Computed values

free pair of neutral cesium and gold atoms, lowest electronic state found, head-on collision, by centre-of-mass energy by scalar-relativistic MP2 (remark: not checked against measurements) => closest-approach distance at 3000 eV 0.574 angstrom
free pair of neutral copper and strontium atoms, lowest electronic state found, head-on collision, by centre-of-mass energy by scalar-relativistic r2SCAN (remark: not checked against measurements) => closest-approach distance at 1 eV 1.925 angstrom, closest-approach distance at 3 eV 1.777 angstrom, closest-approach distance at 10 eV 1.536 angstrom, closest-approach distance at 30 eV 1.293 angstrom, closest-approach distance at 100 eV 1.027 angstrom, closest-approach distance at 300 eV 0.807 angstrom
free pair of neutral neon and titanium atoms, lowest electronic state found, head-on collision, by centre-of-mass energy by scalar-relativistic Hartree-Fock (remark: not checked against measurements) => closest-approach distance at 1000 eV 0.3983 angstrom, closest-approach distance at 3000 eV 0.2444 angstrom
free pair of neutral beryllium and rubidium atoms, lowest electronic state found, head-on collision, by centre-of-mass energy by scalar-relativistic PBE0 (remark: not checked against measurements) => closest-approach distance at 1 eV 2.348 angstrom, closest-approach distance at 3 eV 1.919 angstrom, closest-approach distance at 10 eV 1.420 angstrom, closest-approach distance at 30 eV 1.101 angstrom, closest-approach distance at 100 eV 0.786 angstrom, closest-approach distance at 300 eV 0.538 angstrom